Calculated properties

Compound; Case; Theory; Remark; Quadrupole coupling C_Q of ¹⁷O [MHz]; Field-gradient asymmetry η
amorphous oxide with a metal composition of In:Ga:Zn = 3:2:1; O atom (bonded to 1 In, 1 Ga and 1 Zn at 1.82 to 2.10 Å), defect-free, melt-quenched sample 7; r²SCAN; "such values missed their lab check; a learned potential made the glass"; 4.65; 0.40